Computed values

Formula	Functional	Result
single Ag adatom on single-layer MoS2 with its in-plane lattice constant expanded by 3% in both directions	r2SCAN+rVV10	distance to the nearest S atom (at its lowest site) 2.60 Å; height above the clean surface's outermost atom (at its lowest site) 1.77 Å; Bader charge (at its lowest site) 0.44 e; magnitude of its Hirshfeld spin moment (at its lowest site) 0.19 μB
single Na adatom on 1L-WS2	r2SCAN+rVV10	distance to the nearest S atom (at the easiest hop's saddle) 2.74 Å; height above the clean surface's outermost atom (at the easiest hop's saddle) 2.24 Å; Bader charge (at the easiest hop's saddle) 0.79 e; magnitude of its Hirshfeld spin moment (at the easiest hop's saddle) 0.16 μB